Computed values

Formula, Space group, Case, Functional, Remark, Result
4H-SiC, P63mc, "Sc-C pair (Sc_Si–C_i), quasi-cubic (k) Si site, total magnetic moment 1 μB for q = 0 and 0 μB for q = -1, metastable configuration for q = -1", HSE06 hybrid DFT, "such barriers missed their lab check, and real ones can be far lower", "classical barrier to electron trapping by the defect in charge state 0, from configuration-coordinate curves 0.14 eV; Marcus electron-capture barrier, q = 0 0.12 eV; hole capture barrier from Marcus theory (initial charge state -1) 0.94 eV"
diamond cubic Si, Fd-3m, "Au on Si's site next to interstitial C, net spin 2 μB at charge +1 and 1 μB at charge 0", DD-r2SCAN, "the same atoms are lower as another defect; the spin is unsure; the carrier changes its orbital on the way; from an extrapolated curve; such barriers missed their lab check, and real ones can be far lower", "classical hole trapping barrier from configuration-coordinate potential energy curves, defect charge 0 before capture 0.01 eV"
β-Ga2O3, C2/m, "Ir replacing Ga (Ir_Ga), Ga site type: 6 × O at mean 2.00 Å, spin polarization 1 μB at q = +1 and 0 μB at q = 0", HISS, "such barriers missed their lab check, and real ones can be far lower", "classical barrier to electron trapping by the defect in charge state +1, from configuration-coordinate curves 0.85 eV; Marcus electron-capture barrier, q = +1 0.85 eV"
α-GaN, -, "O-H pair (O_N–H_i), N↑ − N↓ equivalent to 0 μB at q = +2 and 1 μB at q = +1, higher-lying local minimum at q = +2", r2SCAN meta-GGA, "one charge is never the lowest (negative U); the pair isn't bound at some charges; from an extrapolated curve; such barriers missed their lab check, and real ones can be far lower", "classical barrier to electron trapping by the defect in charge state +2, from configuration-coordinate curves 0.18 eV; Marcus electron-capture barrier, q = +2 0.19 eV; hole capture barrier from Marcus theory (initial charge state +1) 0.41 eV"
baddeleyite (ZrO2), -, "Se replacing O (Se_O), on O bonded to 4 Zr at 2.21 Å on average, magnetization 0 μB per cell at charge +4 and 1 μB per cell at charge +3, not the lowest-energy form at charge +3", r2SCAN meta-GGA, "it has rearranged away from the named sites; one charge is never the lowest (negative U); the carrier changes its orbital on the way; the host also self-traps holes; such barriers missed their lab check, and real ones can be far lower", "classical hole trapping barrier from configuration-coordinate potential energy curves, defect charge +3 before capture 0.00 eV; hole capture barrier from Marcus theory (initial charge state +3) 0.00 eV"
sapphire (Al2O3), -, "Mn replacing Al (Mn_Al), overall spin moment 4 μB when the defect charge is 0, 5 μB when it is -1", DD-r2SCAN, "such barriers missed their lab check, and real ones can be far lower", "classical barrier to electron trapping by the defect in charge state 0, from configuration-coordinate curves 2.23 eV; Marcus electron-capture barrier, q = 0 2.14 eV; hole capture barrier from Marcus theory (initial charge state -1) 1.14 eV"
zincblende GaP, -, "native Ga interstitial (Ga_i), overall spin moment 0 μB when the defect charge is +3, 1 μB when it is +2", HSE06 hybrid DFT, "such barriers missed their lab check, and real ones can be far lower", "classical hole trapping barrier from configuration-coordinate potential energy curves, defect charge +2 before capture 0.03 eV; hole capture barrier from Marcus theory (initial charge state +2) 0.03 eV"
Ge-I, -, "C-P pair (C_Ge–P_Ge), overall spin moment 1 μB when the defect charge is 0, 0 μB when it is -1", r2SCAN meta-GGA, "the pair isn't bound at some charges; such barriers missed their lab check, and real ones can be far lower", "classical barrier to electron trapping by the defect in charge state 0, from configuration-coordinate curves 0.01 eV; Marcus electron-capture barrier, q = 0 0.01 eV; hole capture barrier from Marcus theory (initial charge state -1) 0.22 eV"
monoclinic HfO2, P21/c, "Fe at an interstitial site (Fe_i), overall spin moment 2 μB when the defect charge is 0, 1 μB when it is -1", r2SCAN meta-GGA, "such barriers missed their lab check, and real ones can be far lower", "classical barrier to electron trapping by the defect in charge state 0, from configuration-coordinate curves 0.06 eV"
zinc-blende GaAs, F-43m, "Si on As's site next to a vacancy of Ga, net spin 1 μB at charge -1 and 0 μB at charge -2", HSE06 hybrid DFT, "one charge is never the lowest (negative U); from an extrapolated curve; such barriers missed their lab check, and real ones can be far lower", "classical hole trapping barrier from configuration-coordinate potential energy curves, defect charge -2 before capture 0.41 eV"
cubic CdTe, -, "Os replacing Cd (Os_Cd), overall spin moment 2 μB when the defect charge is 0, 3 μB when it is -1", DD-r2SCAN, "the spin is unsure; a lower electronic state was found; from an extrapolated curve; such barriers missed their lab check, and real ones can be far lower", "classical hole trapping barrier from configuration-coordinate potential energy curves, defect charge -1 before capture 2.01 eV"
zincblende AlAs, -, "Al antisite on the As site (Al_As), overall spin moment 1 μB when the defect charge is -1, 0 μB when it is -2", HSE06 hybrid DFT, "the carrier changes its orbital on the way; from an extrapolated curve; such barriers missed their lab check, and real ones can be far lower", "classical hole trapping barrier from configuration-coordinate potential energy curves, defect charge -2 before capture 1.42 eV"
β-Si3N4, P63/m, "C on Si's site next to Hf on Si's site, net spin 0 μB at charge 0 and 1 μB at charge -1", r2SCAN meta-GGA, "such barriers missed their lab check, and real ones can be far lower", "classical barrier to electron trapping by the defect in charge state 0, from configuration-coordinate curves 1.17 eV; Marcus electron-capture barrier, q = 0 0.47 eV; classical hole trapping barrier from configuration-coordinate potential energy curves, defect charge -1 before capture 0.68 eV; hole capture barrier from Marcus theory (initial charge state -1) 1.08 eV"
rutile TiO2, P42/mnm, "Ga on Ti's site, net spin 2 μB at charge +1 and 1 μB at charge 0", DD-r2SCAN, "depends on the cell's size; the host also self-traps holes; from an extrapolated curve; such barriers missed their lab check, and real ones can be far lower", "classical hole trapping barrier from configuration-coordinate potential energy curves, defect charge 0 before capture 0.15 eV; hole capture barrier from Marcus theory (initial charge state 0) 0.15 eV"
zincblende ZnS, -, "N replacing S (N_S), overall spin moment 0 μB when the defect charge is +1, 1 μB when it is 0", r2SCAN meta-GGA, "it has rearranged away from the named sites; the carrier changes its orbital on the way; one vibration describes it poorly; one charge would lose its carrier to a band; from an extrapolated curve; such barriers missed their lab check, and real ones can be far lower", "classical barrier to electron trapping by the defect in charge state +1, from configuration-coordinate curves 0.00 eV"
wurtzite AlN, -, "Ca-H pair (Ca_Al–H_i), overall spin moment 1 μB when the defect charge is +1, 0 μB when it is 0", HSE06 hybrid DFT, "the carrier changes its orbital on the way; from an extrapolated curve; such barriers missed their lab check, and real ones can be far lower", "classical hole trapping barrier from configuration-coordinate potential energy curves, defect charge 0 before capture 0.02 eV"
zircon-type HfSiO4, -, "Ti replacing Hf (Ti_Hf), overall spin moment 1 μB when the defect charge is -1, 2 μB when it is -2", HSE06 hybrid DFT, "the carrier changes its orbital on the way; from an extrapolated curve; such barriers missed their lab check, and real ones can be far lower", "classical barrier to electron trapping by the defect in charge state -1, from configuration-coordinate curves 0.02 eV"
CaF2, Fm-3m, "vacancy of Ca, net spin 1 μB at charge -1 and 0 μB at charge -2", DD-r2SCAN, "one vibration describes it poorly; such barriers missed their lab check, and real ones can be far lower", "classical barrier to electron trapping by the defect in charge state -1, from configuration-coordinate curves 1.44 eV; Marcus electron-capture barrier, q = -1 2.24 eV; hole capture barrier from Marcus theory (initial charge state -2) 0.02 eV"
ZnGaInO4, P2/m, "W-O pair (W_In–O_i), ordered cation arrangement, at the In site with 6 O nearest neighbours, mean distance 2.19 Å, net magnetization 1 μB in charge state +2 and 0 μB in charge state +1, metastable structure in charge state +2", HISS, "one charge is never the lowest (negative U); such barriers missed their lab check, and real ones can be far lower", "classical barrier to electron trapping by the defect in charge state +2, from configuration-coordinate curves 0.21 eV; Marcus electron-capture barrier, q = +2 0.25 eV; classical hole trapping barrier from configuration-coordinate potential energy curves, defect charge +1 before capture 0.07 eV; hole capture barrier from Marcus theory (initial charge state +1) 0.07 eV"
α-quartz SiO2, P3221, "N on O's site next to interstitial Li, net spin 1 μB at charge +1 and 0 μB at charge 0", HSE06 hybrid DFT, "such barriers missed their lab check, and real ones can be far lower", "classical hole trapping barrier from configuration-coordinate potential energy curves, defect charge 0 before capture 0.23 eV; hole capture barrier from Marcus theory (initial charge state 0) 0.18 eV"
HfZrO4, Pc, "C on O's site, on the O site with 1 Hf + 2 Zr neighbours at a mean 2.11 Å, net spin 0 μB at charge 0 and 1 μB at charge -1, in a metastable form at charge -1", DD-r2SCAN, "one charge is never the lowest (negative U); a lower electronic state was found; one vibration describes it poorly; from an extrapolated curve; such barriers missed their lab check, and real ones can be far lower", "classical barrier to electron trapping by the defect in charge state 0, from configuration-coordinate curves 0.02 eV"
Si2N2O, Cmc21, "F replacing O (F_O), overall spin moment 0 μB when the defect charge is +1, 1 μB when it is 0", DD-r2SCAN, "one charge is never the lowest (negative U); one vibration describes it poorly; from an extrapolated curve; such barriers missed their lab check, and real ones can be far lower", "classical barrier to electron trapping by the defect in charge state +1, from configuration-coordinate curves 0.06 eV; Marcus electron-capture barrier, q = +1 0.00 eV; hole capture barrier from Marcus theory (initial charge state 0) 0.43 eV"
tetragonal TiSrO3, -, "Tc replacing Ti (Tc_Ti), overall spin moment 2 μB when the defect charge is +1, 3 μB when it is 0", DD-r2SCAN, "the carrier changes its orbital on the way; depends on the cell's size; may include a distortion of the host itself; from an extrapolated curve; such barriers missed their lab check, and real ones can be far lower", "classical hole trapping barrier from configuration-coordinate potential energy curves, defect charge 0 before capture 0.16 eV"
C, Fd-3m, "substitutional S atom (S_C), overall spin moment 0 μB when the defect charge is 0, 1 μB when it is -1", HISS, "such barriers missed their lab check, and real ones can be far lower", "classical barrier to electron trapping by the defect in charge state 0, from configuration-coordinate curves 0.01 eV; Marcus electron-capture barrier, q = 0 0.01 eV"